Calculations on an ordered monolayer of the carboxylic acid C19H38O2 (R-COOH → RCOO* + ½ H2, R = octadecyl) on bare WC(0001), ending in W (coverage 5.47 molecules nm⁻², 2 per surface cell) with rev-vdW-DF2 (remark: this kind of calculation missed its lab check; a carboxylate has bent over, and binds through its carbon too) yield a monolayer height, measured from the uncoated surface's highest atom to the molecules' highest atom with H omitted of 22.6 Å.
Calculations on an ordered monolayer of C6H6O (R-OH → RO* + H*, R = phenyl, H* on a surface anion) on bare tetragonal SrTiO3(001), SrO-ended (4.95 molecules per nm², 3 per cell) with rev-vdW-DF2 (remark: this kind of calculation missed its lab check) yield a monolayer height, measured from the uncoated surface's highest atom to the molecules' highest atom with H omitted of 5.7 Å.
With rev-vdW-DF2, we obtain for an ordered monolayer of the silanetriol C7H10O3Si (O-H* + R-Si(OH)3 → O-Si(OH)2R* + H2O, R = benzyl) on 4H-SiC(0001), with one OH on each top Si atom (4.88 molecules per nm², 2 per cell) (remark: this kind of calculation missed its lab check; on the hexagonally stacked one of this polytype's two terraces; the silanes aren't cross-linked) a monolayer height, measured from the uncoated surface's highest atom to the molecules' highest atom with H omitted of 7.1 Å.
With rev-vdW-DF2, we obtain for an ordered monolayer of the thiol C12H23F3S (R-SH → RS* + ½ H2, R = 12,12,12-trifluorododecyl) on unmodified silver (111) (coverage 3.97 molecules nm⁻², 2 per surface cell) (remark: this kind of calculation missed its lab check; without the metal adatoms that real thiolates bind) a monolayer height, measured from the uncoated surface's highest atom to the molecules' highest atom with H omitted of 13.6 Å.